{"formula": "2H-carborundum", "sg": "P63mc, no. 186", "case": "shear strain of +0.75% between the [1-100] and [0001] directions", "experiment": "unstrained SiC (6H, P63mc): hole mass = 1 m_e (single overall value)", "xc": "BLYP", "hole mass (harmonic mean over directions) [m_e]": 0.659, "energy relative to the unstrained cell [meV/atom]": 0.295, "shear stress [GPa]": 1.138}
{"formula": "monoclinic GeSi2N4", "sg": "P21/m, no. 11", "xc": "vdW-DF", "hole mass (harmonic mean over directions) [m_e]": 1.134}
{"formula": "trigonal barium magnesium niobium oxide", "sg": "P-3m1, no. 164", "case": "pressure: 10 GPa", "xc": "r²SCAN", "remark": "doubtful", "hole mass (harmonic mean over directions) [m_e]": 1.236}
{"formula": "tetragonal YSc2AlN4", "sg": "I4/mmm, no. 139", "case": "uniaxially strained by +2% along [100]", "xc": "LAK", "hole mass (harmonic mean over directions) [m_e]": 0.413}
{"formula": "Ruddlesden–Popper Sr3Ti2O7", "sg": "I4/mmm, no. 139", "case": "biaxial ε∥ = +2%, (001) plane", "xc": "AM05", "hole mass (harmonic mean over directions) [m_e]": 1.422, "energy relative to the unstrained cell [meV/atom]": 8.528, "mean in-plane stress, positive in tension [GPa]": 5.354}
{"formula": "monoclinic HgZn5Se6", "sg": "Pm, no. 6", "case": "+2% biaxial (001) strain at constant perpendicular cell length", "xc": "r²SCAN", "hole mass (harmonic mean over directions) [m_e]": 0.254, "energy relative to the unstrained cell [meV/atom]": 8.058, "mean in-plane stress, positive in tension [GPa]": 2.730}
{"formula": "CuAu-ordered CuInS2", "sg": "P-4m2", "experiment": "CuInS2 (roquesite, I-42d): hole mass = 1.3 m_e (Hall effect)", "xc": "r²SCAN", "hole mass (harmonic mean over directions) [m_e]": 0.223, "shear modulus (Hill average) [GPa]": 27.17, "Young's modulus (Hill average) [GPa]": 72.65, "elastic constant C11 [GPa]": 124.0, "elastic constant C12 [GPa]": 38.39}
{"formula": "monoclinic CaCdBr4", "sg": "C2/m, no. 12", "xc": "PBEsol+D3", "remark": "doubtful", "hole mass (harmonic mean over directions) [m_e]": 1.273}
{"formula": "orthorhombic MgCdGa2Al2O8", "sg": "Imm2, no. 44", "case": "uniaxially strained by -1% along [100]", "xc": "MS2", "hole mass (harmonic mean over directions) [m_e]": 1.773}
{"formula": "Zn4CdS5", "sg": "I-4m2", "xc": "rSCAN", "hole mass (harmonic mean over directions) [m_e]": 0.395}
{"formula": "rhombohedral LiHNb2O6", "sg": "R3, no. 146", "case": "pressure: 3 GPa", "xc": "WC", "hole mass (harmonic mean over directions) [m_e]": 1.642}
{"formula": "trigonal PbZnSSe", "sg": "P3m1, no. 156", "case": "pressure: 2 GPa", "xc": "PBE", "hole mass (harmonic mean over directions) [m_e]": 0.733}
{"formula": "rhombohedral Al8P3As5", "sg": "R3m, no. 160", "case": "biaxial ε∥ = +2%, (0001) plane", "xc": "PBEsol", "hole mass (harmonic mean over directions) [m_e]": 0.268, "energy relative to the unstrained cell [meV/atom]": 8.805, "mean in-plane stress, positive in tension [GPa]": 3.169}
{"formula": "LaMnPO", "sg": "P4/nmm", "case": "at 4 GPa", "xc": "SCAN", "remark": "doubtful", "hole mass (harmonic mean over directions) [m_e]": 0.649}
{"formula": "M'-yttrium orthotantalate", "case": "biaxial ε∥ = +1%, (100) plane", "xc": "PBE", "hole mass (harmonic mean over directions) [m_e]": 1.901}
{"formula": "trigonal Sn4GeSiO8", "sg": "P3m1, no. 156", "xc": "PW91", "remark": "doubtful", "hole mass (harmonic mean over directions) [m_e]": 0.864}
{"formula": "monoclinic Sc3Ga2N5", "sg": "C2/m, no. 12", "case": "biaxial ε∥ = -2.25%, (001) plane", "xc": "PBEsol", "hole mass (harmonic mean over directions) [m_e]": 0.474, "energy relative to the unstrained cell [meV/atom]": 15.58, "mean in-plane stress, positive in tension [GPa]": -10.69}
{"formula": "monoclinic CdHgSTe", "sg": "P2, no. 3", "case": "biaxial ε∥ = -1.5%, (100) plane", "xc": "PBE", "hole mass (harmonic mean over directions) [m_e]": 0.487, "energy relative to the unstrained cell [meV/atom]": 2.749, "mean in-plane stress, positive in tension [GPa]": -0.980}
{"formula": "monoclinic GeSiN2O", "sg": "Cc, no. 9", "case": "biaxial ε∥ = +1.5%, (100) plane", "xc": "GLLB-SC", "remark": "doubtful", "hole mass (harmonic mean over directions) [m_e]": 6.118}
{"formula": "CsRbLi4Cl6", "sg": "C2/m", "case": "-1% biaxial strain in the (001) plane", "xc": "PBE", "hole mass (harmonic mean over directions) [m_e]": 1.248, "energy relative to the unstrained cell [meV/atom]": 0.883, "mean in-plane stress, positive in tension [GPa]": -0.488}
{"formula": "AgCuBr2", "sg": "P3m1", "case": "+1.5% biaxial strain in the (0001) plane", "xc": "GFN1-xTB (tight binding)", "remark": "doubtful", "hole mass (harmonic mean over directions) [m_e]": 3.156}
{"formula": "orthorhombic YSc2In2N5", "sg": "Imm2, no. 44", "case": "biaxial ε∥ = -1%, (001) plane", "xc": "PBEsol", "hole mass (harmonic mean over directions) [m_e]": 0.375}
{"formula": "orthorhombic Mg2Hg2SeTe3", "sg": "Fmm2, no. 42", "xc": "PBE", "hole mass (harmonic mean over directions) [m_e]": 0.189}
{"formula": "trigonal SnGeSi2O8", "sg": "P3, no. 143", "case": "pressure: 8 GPa", "xc": "PBEsol+D3(BJ)", "remark": "doubtful", "hole mass (harmonic mean over directions) [m_e]": 1.119}